Q: What does PBEsol give for hexagonal Ni₂Cu₂InSn intermetallic (P-6m2)?
A: The formation enthalpy is -0.07 eV/atom.

Q: What does MACE-MPA-0 (machine-learned potential) give for tetragonal Zr₂NiAu₃ intermetallic (P4mm)?
A: The formation enthalpy is -0.53 eV/atom.

Q: What does HSE06+D3(BJ) give for C6H4ClNO2 (P1) (at 2 GPa)?
A: The conduction-band effective mass is 2.49 mₑ.

Task: estimate the N12 result for monoclinic Cu₂PbS₃ (copper lead sulfide) (Cc).
Answer: DOS within ~0.4 eV of EF 0.591 states/eV per atom

Q: What does HSE06 give for GaAl4P5 (I-4m2)?
A: The calculated density is 2.701 g cm⁻³, the mean nearest-neighbour (NN) spacing is 2.367 angstrom, the unit cell dimension a is 3.868 angstrom, the c is 27.33 angstrom and the mean bond length between the P site and its 4 nearest neighbours is 2.368 angstrom.

Q: What does HSE06 give for orthorhombic Hf₂TiO₅ (hafnium titanium oxide) (Cmc2₁) (at p = 2 GPa)?
A: The theoretical VBM–CBM gap is 1.55 eV.

Task: estimate the r2SCAN result for hexagonal UFe₃B₂ (uranium iron boride) (P6/mmm) ((0001) biaxial strain, ε = +4.5%).
Answer: strain perpendicular to the (0001) plane -2.558 %

Task: estimate the SCAN result for cubic Co₄CuSe₈ (cobalt copper selenide) (F-43m) ([001] axis strained uniaxially by +2.4%).
Answer: theoretical VBM–CBM gap 0.00 eV

Q: What does PET-MAD-S 1.6 (machine-learned potential) give for orthorhombic Ge₂N₂O (Cmc2₁) ([100] axis strained uniaxially by +0.75%)?
A: The strain energy per atom is 0.396 meV/atom and the uniaxial normal stress (compression negative) is 1.247 GPa.

Task: estimate the PBEsol result for triclinic AgFeClBr₃ (P1).
Answer: volume per atom 29.8 A^3/atom

Q: What does LDA give for AlSCl (R3m) (+1.6% uniaxial strain along [11-20], other dimensions held)?
A: The theoretical VBM–CBM gap is 3.29 eV.

Task: estimate the r2SCAN result for monoclinic MnFe₆ intermetallic (C2/m) (remark: not the ground state).
Answer: DOS within ~0.2 eV of EF 0.981 states/eV per atom, spin polarization ratio near the Fermi energy -22.29 % and largest local magnetic moment (spin contribution) 2.574 μB

Task: estimate the PBEsol result for Ca2ScBiO6 (Fm-3m).
Answer: volume per atom 13.5 A^3/atom

Task: estimate the PBEsol result for Ca4Zn2N2BiSb (P4/mmm) (+4.5% shear strain between [001] and [110]).
Answer: DOS within ~0.2 eV of EF 0.100 states/eV per atom, strain energy per atom 7.507 meV/atom and shear component of the stress tensor 2.687 GPa

Q: What does DD-RSH-CAM give for triclinic C₄H₆Cl₁₀Si₄ (P-1) (at p = 4 GPa)?
A: The theoretical smallest direct gap is 8.013 eV.

Q: What does rVV10 give for CuGa2S4 (P-3m1) (on the lattice of CrGa2S4)?
A: The mean nearest-neighbour (NN) spacing is 2.322 angstrom and the mean bond length between the Cu site and its 6 nearest neighbours is 2.475 angstrom.

Task: estimate the PET-MAD-S 1.6 (machine-learned potential) result for orthorhombic NbV₂As (niobium vanadium arsenide) (Cmcm).
Answer: B0 182 GPa

Task: estimate the PBEsol result for tetragonal La₄O₃ (lanthanum oxide) (I4/mmm) ((001) biaxial strain, ε = +0.5%).
Answer: volume per atom 19.3 A^3/atom

Q: What does r2SCAN+D3(BJ) give for orthorhombic benzene (C₆H₆) (biaxially strained by +2.25% in the (010) plane, cell otherwise fixed)?
A: The conduction-band effective mass is 1.85 mₑ.

Task: estimate the r2SCAN-L result for orthorhombic Fe₂Rh₃Pt₂Ni intermetallic (Pmm2) (with the lattice vectors of Fe₂Co₃Pt₂Ni).
Answer: magnetic moment 1.08 μB per atom

Task: estimate the SOGGA result for orthorhombic OsCo₅Ga₆ intermetallic (Immm) (remark: doubtful: it includes the strain energy of another functional's geometry).
Answer: formation enthalpy -0.31 eV/atom

Q: What does HSE06 give for InGaAl2BAs5 (Cm)?
A: The mean first-shell distance ⟨R⟩ for the As site is 2.399 angstrom.

Task: estimate the r2SCAN result for V3Ni (Pm-3n) (-2% uniaxial strain along [111]).
Answer: unit cell dimension a 4.631 angstrom, calculated density 7.075 g cm⁻³, mean nearest-neighbour (NN) spacing 2.380 angstrom, shortest Ni nearest-neighbour distance 2.572 angstrom, longest Ni–neighbour distance in the first coordination sphere 2.606 angstrom and avg. transverse strain εT 0.674 %
As measured, unstrained V3Ni (A15, Pm-3n) has a = 4.71 Å.

Task: estimate the r2SCAN result for CoPdAu2In (P3m1).
Answer: formation enthalpy -0.07 eV/atom

Task: estimate the rVV10 result for trigonal TiSn₂NbTe₈ (titanium tin niobium telluride) (P3m1).
Answer: volume per atom 30.5 A^3/atom

Q: What does r2SCAN+D3(BJ) give for triclinic C₁₆H₄Cl₄N₄ (P-1)?
A: The unit cell dimension a is 5.755 angstrom, the b lattice parameter is 6.127 angstrom, the c is 10.38 angstrom, the calculated density is 1.867 g cm⁻³, the mean nearest-neighbour (NN) spacing is 1.318 angstrom and the shortest H nearest-neighbour distance is 1.081 angstrom.

Task: estimate the TPSSh result for rhombohedral AgCN (R3m) (biaxially strained by +1% in the (11-20) plane, cell otherwise fixed).
Answer: theoretical VBM–CBM gap 4.35 eV

Task: estimate the PET-OMAD-S (machine-learned potential) result for cubic GaSb (gallium antimonide) (Pa-3) ((111) biaxial strain, ε = -0.8%).
Answer: volume per atom 25.8 A^3/atom

Task: estimate the PBEsol result for tetragonal Ca₂Ni₄AgP₃ (calcium nickel silver phosphide) (P-4m2).
Answer: GH 38.32 GPa, Hill Young's modulus EH 104.6 GPa, elastic constant C11 191.1 GPa, elastic constant C12 71.09 GPa, elastic constant C13 116.1 GPa and elastic constant C33 184.6 GPa

Task: estimate the LDA result for triclinic Hg₃GeO₄ (P1) (remark: doubtful: it includes the strain energy of another functional's geometry).
Answer: formation enthalpy -0.96 eV/atom

Task: estimate the DD-RSH-CAM result for C5H5Br2N (Pca21).
Answer: theoretical smallest direct gap 5.229 eV

Q: What does HSE06 give for tetragonal ordered Mg₀.₂Zn₀.₈S₀.₂Te₀.₈ (I-4m2) ([110] axis strained uniaxially by +3%)?
A: The avg. transverse strain εT is -1.050 %.